DFT results

[PET-OMat-S (machine-learned potential)] bcc Ta, indium at a substitutional site (InTa), substitution level 1/32: substitution energy = 0.55 eV
[PBEsol] PtPdSi2 (Pmc21), Au substituting for Pt, 1 in 8: substitution energy = 1.73 eV
[LDA] KCu4S3 (P4/mmm), C substituting for S (4-fold site), 1 in 12 (remark: doubtful: it includes the strain energy of another functional's geometry): substitution energy = 4.56 eV
[r2SCAN+rVV10] 6R-TaS2, phosphorus dopant on a sulfur site (PS) (site 4 of 4), substitution level 1/16: substitution energy = 2.09 eV